ZrCrP (space group I4/mmm)
functional: DFT-r2SCAN
average imaginary part of the interband relative permittivity (800–2500 nm): 28